Compound & Case & Method & Remark & Transition level ε(0/-) measured from the VBM [eV] & Transition level ε(0/-) measured down from the CBM [eV] \\
\hline
diamond cubic Si & Al$_\text{Si}$–Ga$_\text{Si}$ pair, spin magnetic moments of 0 and 1 μB in charge states 0 and -1, respectively & r2SCAN meta-GGA & this method missed its lab check & 0.24 & 0.54 \\